Crystal & Space group & Case & Functional & Remark & Result \\
\hline
amorphous In-Zn oxide (In:Zn = 2:1) & - & O atom (bonded to 2 In and 2 Zn; 4.00 Å from the defect) at an O vacancy (charge 0; the missing O was bonded to 1 In and 2 Zn; nearest metals Zn at 1.7 Å, In at 1.8 Å, Zn at 2.4 Å, In at 3.5 Å and In at 3.5 Å) & LAK on r²SCAN geometries & such values missed their lab check; a learned potential made the glass; includes a lasting rearrangement of the glass & ¹⁷O QCC (C_Q) -1.85 MHz \\
amorphous Ga-Zn oxide (Ga:Zn = 2:1) & - & 13 O atoms (those within 4 Å of the defect) at an O vacancy (charge +2; the missing O was bonded to 2 Ga and 1 Zn; nearest metals Ga at 2.1 Å, Zn at 2.1 Å, Ga at 2.5 Å, Zn at 2.8 Å and Ga at 3.1 Å) & DFT-r2SCAN & not checked against measurements; a learned potential made the glass; includes a lasting rearrangement of the glass; without the cell's charged background, about 0.2 eV higher per unit of positive charge & average initial-state O 1s BE shift vs. the same atoms in the defect-free cell 0.14 eV \\
Pt substituted at the Ta position in non-crystalline TaC & - & averaged over sites & DFT-r2SCAN & not checked against measurements; a learned potential made the glass; some hops don't start from their lowest state; only 2 sites gave a value; sites were chosen for an easy hop of the host's atom & binding energy to a neighboring Ta vacancy (positive = attractive) -0.20 eV \\
(100) LiF surface & - & ligand transfer F* + SiHCl(CH3)2 → Cl* + SiHF(CH3)2, which hands Cl to a top Li atom (originally bonded to 5 F), 1.18 nm² supercell & RPBE//r²SCAN+rVV10 & not checked against measurements & initial-state adsorption energy E_ads (negative values indicate binding) 0.22 eV; energy of reaction from the isolated reactants to the adsorbed products, without desorption 1.07 eV; overall reaction energy for the lowest-energy surface structure found, separated reactants to separated products 0.12 eV \\
a bilayer of boron phosphide on WSSe (Se-W-S from the bottom) in AbA Bc stacking & - & sites lettered from the bottom, anions in capitals, strained to a common lattice & DFT (LDA) & not checked against measurements & theoretical VBM–CBM gap 0.73 eV \\
a-Al2O3-coated a-InGaZn4O7 & - & added N atom (bonded to 1 N at 1.16 Å and 1 Zn at 2.21 Å with an angle of 126°; 0.7 Å into the amorphous Al2O3 from the interface) at an O vacancy with 2 N in place of 2 O beside it (charge +5; spin moment 1 μB; 0.9 Å into the amorphous Al2O3 from the interface) in a stack & DFT-HSE06 & one small model of the interface; includes a wider rearrangement of the stack; atoms move off their sites & ground-state intrinsic atomic orbital (IAO) charge on the nitrogen atom -0.22 e \\
single Sn atom adsorbed on clean InAs(110) & - & - & r²SCAN+rVV10 & - & shortest interatomic distance to As at the top of the lowest hopping barrier 2.77 Å; adatom height at the transition state of the easiest hop, relative to the clean surface's outermost atom 1.48 Å; atoms-in-molecules (AIM) charge at the saddle point of the minimum-barrier hop 0.33 e; abs(ms) of the adatom from Hirshfeld partitioning, saddle point of the lowest-barrier hop 0.05 μ_B \\
amorphous TiB2 with one added Pt atom & - & largest interstitial voids as initial sites, relaxed, arithmetic mean over sites & DFT-r2SCAN & a learned potential made the glass & atoms-in-molecules (AIM) charge on Pt in its relaxed site -0.90 e; VB(Pt), relaxed site 18.4 Å3; magnetic moment of Pt at rest 0 μ_B; equilibrium distance between Pt and the closest atom 2.11 Å \\
zinc blende BP & F-43m & K on the B site & DFT-r2SCAN & - & r_min(K–P), charge state q = 0 2.36 Å; displacement of K from the lattice site in charge state 0 0.89 Å \\
amorphous W36Si14N50 with one added Li atom & - & largest interstitial voids as initial sites, relaxed, arithmetic mean over sites & DFT-r2SCAN & this method missed its lab check; a learned potential made the glass; single hops understate the barrier to diffusion & energy barrier of the most facile single hop 1.35 eV \\
exchange reaction HfI4(g) + BCl3(g) → HfClI3(g) + BCl2I(g) & - & - & r²SCAN-D4//ωB97X-D3(BJ) & not checked against measurements & relative enthalpy ΔH of the singlet TS in step 2 of 2 at 298 K (separated reactants as zero) 31.6 kJ/mol \\
gaseous Si(OH) & - & name: hydroxosilicon & binary-encounter-Bethe (BEB) theory on G0W0 levels//ωB97X-D3(BJ) & this method missed its lab check & peak total electron-impact ionisation cross-section 5.81 Å² \\